Simulation summary

a-InGaZnO$_{4}$ at a low density of 5.24 g/cm³, Ga atom (bonded to 4 O; 2.79 Å from the defect) at an O vacancy holding one H (charge -1; as H on metal; the missing O was bonded to 2 In and 2 Zn; nearest metals In at 1.7 Å, Zn at 1.8 Å, In at 2.1 Å, Zn at 2.3 Å and Ga at 3.4 Å); LAK on r2SCAN geometries (remark: such values missed their lab check; a learned potential made the glass; it may ionize in a larger cell; metals trap two of the electrons, and in HSE06 such forms are almost never as stable as charge +1); quadrupole coupling C_Q of ⁷¹Ga 15.3 MHz
interstitial H at the coincidence interface of B20 CoSi(001) with Ru(0001), area per solute 0.96 nm², surface cell ratio 5:15, relative rotation 11.6°, residual Ru strain 2.5% / -1.4%; RPBE (remark: the same calculation in r2SCAN missed its lab check; an idealized interface, with no sites tried inside the Ru; the interface was relaxed in a higher electronic state; the host has moments that may be an artifact; the conductor would break within itself first); Rice-Wang change in the work of separation per solute atom (negative if embrittling) (solute on the Ru fracture surface) -0.69 eV
a free-standing (01-12) film of 8 cation layers cut from α (corundum, R-3c) Al2O3, indexed on a 4.8 × 4.8 × 13.0 Å cell, with 1 HF taken up on each face per 24 Å² cell; r2SCAN+rVV10 (remark: not checked against measurements); mean bond length of OH bound to 3 cations (at the surface) 1.97 Å; mean Bader charge of OH bound to 3 cations (at the surface) -0.86 e
ligand dissociation Co(CH$_{3}$C(O)CHC(CH$_{2}$)O)* → Co* + CH$_{3}$C(O)CHC(CH$_{2}$)O* on the mixed Al/Co-terminated (110) face of CoAl; r2SCAN+rVV10//rev-vdW-DF2 (remark: this method puts whole depositions too far uphill; the energy of spin polarization is rev-vdW-DF2's; the program warned about an electronic state; the slab's lower magnetic state isn't used); reaction energy (each species adsorbed separately) 0.10 eV
SiO2 (P3121), α-quartz structure, in hydrostatic tension; DFT-r2SCAN (remark: the structure may change to another form before the highest stress; past the peak, where the crystal may have given way); strain energy (at 19% mean linear strain) 1044.5 meV/atom
aqueous-phase deprotonation [Y(H$_{2}$O)$_{8}$]³⁺ → [Y(OH)(H$_{2}$O)$_{7}$]²⁺ + H⁺; ωB97M-V/C-PCM//B3LYP-D4 with no outer waters and a literature proton hydration energy (remark: the same calculation in ωB97M-V/SMD missed its lab check); pKa at 25 °C 2.5
reaction MoHCp2* → MoH(Cp)* + (Cp)* on Si-terminated hexagonal MoSi2(10-11); harmonic transition-state theory on RPBE//rev-vdW-DF2 (remark: the surface itself rearranges; a stray imaginary mode, so a lower structure may lie near; no saddle was found on the path); log10 of the forward rate constant in s⁻¹ (200 °C) 13.0; log10 of the forward rate constant in s⁻¹ (300 °C) 13.1; log10 of the forward rate constant in s⁻¹ (400 °C) 13.1
gas-phase reaction ZnCl(NH2) → ZnCl + NH2; a collision-limit estimate on CCSD(T)//PBE0-D3(BJ) (remark: not checked against measurements); log10 of an upper bound on the high-pressure rate constant in s⁻¹ (200 °C) -21.6; log10 of an upper bound on the high-pressure rate constant in s⁻¹ (300 °C) -14.8; log10 of an upper bound on the high-pressure rate constant in s⁻¹ (400 °C) -10.0
stack of SiO2 on Si3N4, interface number 1; TASK (remark: one small model of the interface; the same calculation in HSE06 missed its lab check); valence band offset (VBM of amorphous Si3N4 less that of amorphous SiO2) 2.35 eV; conduction band offset (CBM of amorphous SiO2 less that of amorphous Si3N4) 1.64 eV
InP (F-43m), under a constant hydrostatic pressure of 4 GPa, in tension along [111], other stresses relaxed, stress and strain counted from the hydrostatic state; DFT-r2SCAN (remark: not checked against measurements; approximate; only a few wavevectors were tested); true stress at the first instability (by a soft phonon) 16.7 GPa; engineering tensile strain at the first instability 16.6 %
Si, complex of tin at a substitutional site and sulfur at a substitutional site, spin-polarized, total moment 0 μB at charge state +2 and 1 μB at charge state +1; DD-r2SCAN (remark: such values missed their lab check); vertical emission energy if radiative (electron capture at charge +2) 0.57 eV; vertical photoionization energy (electron release from charge +1) 0.65 eV; vertical emission energy if radiative (hole capture at charge +1) 0.50 eV; vertical photoionization energy (hole release from charge +2) 0.58 eV
the third transition state in the aqueous cleavage of the Si-O bond of Si(OH)2-O in the ring Si(OH)2O(Si(OH)2O)3 (a cluster model of SiO2) by HF, 3 further explicit waters, etchant at 1 mol/L, associative path; at this point: H transfer; ωB97M-V/SMD//B3LYP-D4; Si-O Wiberg bond order (bond to the leaving group) 0.40; intrinsic atomic orbital charge on the central Si 1.93 e; intrinsic atomic orbital charge on the leaving O -0.92 e
V_Ru on Ru$_{2}$Al$_{3}$(101) (Os$_{2}$Al$_{3}$ prototype, Al termination), ideal bulk truncation, energetically most favorable termination; DFT-PBEsol (remark: not checked against measurements; its lowest form is Al vacancy plus Al on Ru's site; this ideal face wouldn't be stable in equilibrium; uses lower magnetic states in which it wasn't relaxed); effective formation energy (against the bulk, stoichiometric crystal at 300 °C) 1.06 eV
pristine Ru(0001), tetrakis(tert-butoxo)hafnium adsorbed, 1.57 nm² of surface per supercell; optB88-vdW//r2SCAN+rVV10 (remark: not checked against measurements); molecular adsorption energy (negative if bound) -2.38 eV
near-interface hydrogen interstitial in HfO$_{2}$/SiO$_{2}$/strained Si$_{0.75}$Ge$_{0.25}$(001) (lattice-matched in plane to Si), 6.6 Å into Si$_{0.75}$Ge$_{0.25}$ from its (001) underside (interface 4, with SiO$_{2}$), Si coordination 2 at defect charge +1 and 1 at defect charge -1; DFT-HSE06 (remark: one site in one model; a metastable level; this method missed its lab check); vertical level above valence band of Si0.75Ge0.25 (charge +1 to 0) 0.73 eV; relaxation energy after the vertical transition (charge +1 to 0) 0.09 eV; vertical level above valence band of Si0.75Ge0.25 (charge 0 to +1) 0.55 eV; relaxation energy after the vertical transition (charge 0 to +1) 0.09 eV; mass-weighted displacement ΔQ between the charge states (+1/0) 1.3 amu^½ Å
Sr–In pair (neutral atoms, isolated), pair potential normalized to the Coulomb repulsion of the bare nuclei, lowest electronic state obtained; scalar-relativistic r2SCAN (remark: not checked against measurements); screening function (0.3 Å apart) 0.123; screening function (0.35 Å apart) 0.0981; screening function (0.4 Å apart) 0.0784; screening function (0.45 Å apart) 0.0623; screening function (0.5 Å apart) 0.0506; screening function (0.6 Å apart) 0.0349
surface reaction AlH(CH$_{3}$)$_{2}$Cl* + Ti(CH$_{3}$)Cl$_{2}$* → Ti(CH$_{3}$)$_{2}$Cl$_{2}$* + AlH(CH$_{3}$)Cl* on the Al-terminated γ-TiAl(110) surface; harmonic transition-state theory on optB88-vdW//rev-vdW-DF2 (remark: the same calculation in rev-vdW-DF2 missed its lab check on barriers; close to its periodic image, so may depend on the cell's size; a lower path, on which other bonds change too, may exist; the barrier may be far too high, as the path may not begin at the reactant's lowest pose; only an estimate, as no saddle converged); log10 of the backward rate constant in s⁻¹ (300 °C, per site at unit coverages) 3.4
the gas-phase dissociative electron attachment e⁻ + In(allyl)Me → In(allyl)⁻ + CH3; PBE0-D3(BJ)//ωB97X-D3(BJ) (remark: not checked against measurements); thermochemical threshold energy at 0 K 0.58 eV
Co–Pb pair (neutral atoms, isolated), pair potential normalized to the Coulomb repulsion of the bare nuclei, lowest electronic state obtained; scalar-relativistic r2SCAN (remark: not checked against measurements; r2SCAN's free Co atom has a configuration that isn't the lowest in CCSD(T); lacks spin-orbit coupling, which matters here); screening function (1 Å apart) 0.00594; screening function (1.1 Å apart) 0.00419; screening function (1.2 Å apart) 0.00294; screening function (1.3 Å apart) 0.00204; screening function (1.4 Å apart) 0.00140; screening function (1.5 Å apart) 0.000944
Zn$_{22}$Hf (Fd$\bar{3}$m); r2SCAN+rVV10//rev-vdW-DF2 (remark: not checked against measurements); formation energy -0.06 eV/atom
Be-doped rutile TiO$_{2}$ with 1 Be replacing Ti and 1 O vacancy per 12 formula units, lowest-energy configuration found, zero stress, space group P1; r2SCAN+rVV10 (remark: not checked against measurements); effective coordination number of Be 3; largest displacement of Be from its ideal site 0.88 Å; largest displacement of O from its ideal site 0.20 Å
amorphous Ga-Zn oxide (Ga:Zn = 1:2), Zn atom (bonded to 4 O; 3.84 Å from the defect) at an O vacancy (charge +2; the missing O was bonded to 1 Ga and 2 Zn; nearest metals Zn at 2.5 Å, Zn at 2.5 Å, Ga at 2.9 Å, Ga at 3.1 Å and Ga at 3.4 Å); DFT-r2SCAN (remark: not checked against measurements; a learned potential made the glass; includes a lasting rearrangement of the glass; without the cell's charged background, about 0.2 eV higher per unit of positive charge; with the core hole its sign may differ); initial-state Zn 1s binding-energy shift (relative to its element's mean in the defect-free film) -0.11 eV; initial-state Zn 1s binding-energy shift (relative to the same atom without the defect) 0.12 eV
gas-phase dissociative ionization e⁻ + BiMe → Bi + CH3⁺ + 2 e⁻; CCSD(T)//ωB97X-D3(BJ) (remark: not checked against measurements); thermochemical threshold energy at 0 K 11.46 eV
amorphous Si$_{3}$N$_{4}$ network, one Ar atom, lowest-energy site in one cell, centered 2.55 Å from the nearest atom of the pristine glass, shortest contact Ar–N 2.68 Å; r2SCAN on r2SCAN+rVV10 geometries (remark: not checked against measurements; a learned potential made the glass); solution energy (from the free gas, negative if bound) 1.45 eV